* SnSi₃Ge₄ [Amm2, No. 38], substitutional Ga on the Sn site, under -2% of biaxial strain in the (001) plane, 1 in 4: PBE unit-cell parameter a 3.979 angstrom, unit-cell parameter b 7.976 angstrom, unit-cell parameter c 11.64 angstrom, mean distance between the dopant and its 4 nearest neighbours 2.439 angstrom, lattice volume change on a per-atom basis -0.622 %
* ilmenite-type zinc metatitanate, neutral vacancy on the Zn sublattice, 40-atom cell, from the pure elements: r2SCAN formation energy E_f 6.6 eV
* VS₂ (vanadium disulfide) [P6₃/mmc, No. 194], neutral F interstitial defect, 24-atom cell, S-rich: LDA (remark: doubtful: it includes the strain energy of another functional's geometry) formation energy E_f -1.9 eV
* SnGeSi₄O₁₂ [C2, No. 5]: SevenNet-l3i5 (machine-learned potential) E_form -2.3 eV/atom